DFT results

compound & symmetry & case & functional & remark & electron effective mass [electron masses] \\
\hline
SbAsSe$_{4}$ & #2 & - & rev-vdW-DF2 & doubtful: this method may have relaxed the cell to another structure than the given one & 0.23 \\
In$_{3}$Y$_{4}$BN$_{8}$ & #156 & - & DFT-PBEsol & doubtful: the gap is so narrow that the bands may be inverted & 0.12 \\
BeZn$_{5}$Se$_{2}$Te$_{4}$ & #156 & - & SCAN & - & 0.14 \\
IrAsS & #31 & - & OFR2 & - & 0.53 \\
C$_{7}$H$_{5}$Cl$_{2}$NO$_{2}$ & #2 & constrained to the C$_{7}$H$_{5}$Br$_{2}$NO$_{2}$ lattice & DFT (LDA) & doubtful & 6.45 \\
Li$_{3}$LaAs$_{2}$ & #164 & - & HSE12 & - & 0.29 \\
AgGa$_{2}$S$_{3}$Br & #8 & - & DFT (r2SCAN) & - & 0.26 \\
PbTa2O6 & Pmma & - & DFT (r2SCAN) & - & 0.65 \\
C$_{3}$I$_{3}$N$_{3}$ & #167 & - & DFT (LDA) & - & 0.81 \\
Ba$_{2}$Ca$_{2}$Sb$_{2}$Se & #139 & - & DFT (r2SCAN) & - & 0.27 \\
C22H12S2 & P21 & at 6 GPa & rMS-RPBEl & - & 1.46 \\
Li$_{3}$AgY$_{4}$Se$_{8}$ & #164 & - & DFT (LDA) & - & 0.41 \\
B7NP6 & I-4m2 & +3% biaxial strain in the (001) plane & mBJ & - & 0.41 \\
InAl4As4Sb & I-4m2 & on the lattice of GaAl4As4Sb & DFT-PBEsol & - & 0.13 \\
RbOsF$_{6}$ & #166 & - & DFT (r2SCAN) & - & 5.27 \\
double perovskite tricalcium tungstate & - & under uniaxial strain of +2.4% in the [100] direction, other dimensions fixed & DFT-PBEsol & - & 1.07 \\
huanzalaite (magnesium wolframate) & - & (001) plane strained biaxially by +1% & r2SCAN+rVV10 & - & 2.11 \\
Ba$_{2}$AgSbO$_{6}$ & #87 & uniaxial strain ε = -1.2% along [001] & revTPSS & - & 2.36 \\
ordered Ga$_{0.75}$Al$_{0.25}$Se$_{0.75}$S$_{0.25}$ & #156 & - & rev-vdW-DF2 & doubtful & 0.48 \\
LuBiC$_{3}$N$_{6}$ & #146 & (0001) plane strained biaxially by -2% & DFT (r2SCAN) & - & 1.06 \\
ScHSSe & #36 & (010) plane strained biaxially by +1% & rev-vdW-DF2 & - & 0.92 \\
CaGa$_{4}$O$_{7}$ & #15 & under uniaxial strain of +1.5% in the [010] direction, other dimensions fixed & EV93 & - & 0.39 \\
KRhSe$_{2}$ & #166 & uniaxial strain ε = -2% along [0001] & DFT-PBEsol & - & 0.28 \\
AgCNSe & #58 & (010) plane strained biaxially by -1.2% & DFT-PBEsol & - & 0.47 \\